First-principles data

Compound & System & Theory & Remark & Result \\
\hline
InGaZnO$_4$ in a low-density amorphous state at 4.75 g/cm³ & O atom (bonded to 3 In and 1 Zn at 2.07 to 2.27 Å), sample 1, generated by quenching, no defect introduced & HSE06 on r²SCAN geometries & such values missed their lab check; a learned potential made the glass; the sign means little, as η is near 1 & ¹⁷O QCC (C_Q) -3.23 MHz \\
amorphous mixed oxide of indium, gallium and zinc in the atomic proportions 2:1:2 & O atom (of a hydroxyl; neighbours In at 2.21 Å (which has 5 O), In at 2.25 Å (6 O); H at 0.968 Å; 0.97 Å from the defect) at interstitial H (charge -1; as a hydroxyl; nearest metals In at 2.6 Å, In at 2.6 Å, Zn at 2.7 Å, Zn at 2.8 Å and Zn at 3.0 Å) & DFT (r2SCAN) & such values missed their lab check; a learned potential made the glass; it may ionize in a larger cell; metals trap two of the electrons, and in HSE06 such forms are almost never as stable as charge +1; includes a lasting rearrangement of the glass & ¹⁷O QCC (C_Q) -6.74 MHz; electric field gradient asymmetry parameter 0.11 \\
amorphous In-Ga-Zn oxide (In:Ga:Zn = 1:1:2) & O atom (neighbours Zn at 1.92 Å (which has 4 O), Zn at 2.01 Å (3 O), Zn at 2.07 Å (4 O), Zn at 2.13 Å (4 O); 2.49 Å from the defect) at an O vacancy (charge 0; the missing O was bonded to 1 In and 3 Zn; nearest metals In at 1.6 Å, Zn at 1.8 Å, Zn at 2.3 Å, Zn at 2.4 Å and Ga at 3.6 Å) & DFT (r2SCAN) & such values missed their lab check; a learned potential made the glass; the sign means little, as η is near 1 & ¹⁷O QCC (C_Q) 1.67 MHz; electric field gradient asymmetry parameter 0.92 \\
non-crystalline In$_2$O$_3$ & O atom (bonded to 3 In; 2.76 Å from the defect) at interstitial H (charge +1; as a hydroxyl; nearest metals In at 2.6 Å, In at 2.7 Å, In at 2.8 Å, In at 2.9 Å and In at 3.1 Å) & DFT (r2SCAN) & such values missed their lab check; a learned potential made the glass & ¹⁷O QCC (C_Q) 2.95 MHz; electric field gradient asymmetry parameter 0.18 \\
amorphous ternary oxide containing indium and zinc in a mole ratio of 2 to 1 & O atom (bonded to 3 In and 1 Zn; 2.87 Å from the defect) at interstitial H (charge -1; as a hydroxyl; nearest metals In at 2.5 Å, Zn at 2.6 Å, In at 2.7 Å, In at 2.9 Å and In at 2.9 Å) & HSE06 on r²SCAN geometries & such values missed their lab check; a learned potential made the glass; it may ionize in a larger cell; metals trap two of the electrons, and in HSE06 such forms are almost never as stable as charge +1; includes a lasting rearrangement of the glass; the sign means little, as η is near 1 & ¹⁷O QCC (C_Q) -2.14 MHz \\
amorphous mixed oxide of indium, gallium and zinc in the atomic proportions 1:3:6 & O atom (bonded to 1 In and 3 Zn; 3.52 Å from the defect) at an O vacancy (charge +2; the missing O was bonded to 1 In and 2 Zn; nearest metals In at 2.3 Å, Zn at 2.6 Å, Zn at 2.9 Å, Zn at 2.9 Å and Zn at 3.1 Å) & LAK on r²SCAN geometries & such values missed their lab check; a learned potential made the glass; the sign means little, as η is near 1 & ¹⁷O QCC (C_Q) -1.58 MHz \\